At the hybrid DFT (HSE06) level, a neutral H interstitial (H<sub>i</sub>) in cubic Sc<sub>6</sub>In<sub>2</sub>N (Fm-3m, cubic) (36-site supercell, all Δμ = 0 relative to the elemental phases) (remark: doubtful: it includes the strain energy of another functional's geometry) shows an E<sub>f</sub> of -0.6 eV.
According to PET-OMat-S (machine-learned potential), a neutral P-on-As antisite defect (P<sub>As</sub>) in monoclinic Al<sub>5</sub>P<sub>4</sub>As (Cm, monoclinic) (50-site supercell, all Δμ = 0 relative to the elemental phases) has an E<sub>f</sub> of -0.3 eV.
At the DFT (r2SCAN) level, a neutral Al-on-Ni antisite defect (Al<sub>Ni</sub>) (next to 3 Al, 3 Ni and 6 Pt) in monoclinic Pt<sub>4</sub>Ni<sub>3</sub>Al<sub>2</sub> (C2/m, monoclinic) (36-site supercell, all Δμ = 0 relative to the elemental phases) shows an E<sub>f</sub> of -1.6 eV.
According to PET-OMAD-S (machine-learned potential), a neutral Ca-site vacancy (V<sub>Ca</sub>) in hexagonal CaPtAs (P-6m2, hexagonal) (24-site supercell, all Δμ = 0 relative to the elemental phases) has an E<sub>f</sub> of 3.9 eV.